Calculated properties

MgZnGe2O6 [R3], -2.4% uniaxial strain along [11-20]
functional: rigid-ion Morse (force field)
strain energy: 5.429 meV per atom
axial stress under uniaxial loading (tensile positive): -7.359 GPa

ordered Sn0.25Si0.25Ge0.5 [P3m1, No. 156], -3% uniaxial deformation along [11-20]
functional: PET-OMat-S (machine-learned potential)
strain energy: 7.467 meV per atom
axial stress under uniaxial loading (tensile positive): -3.043 GPa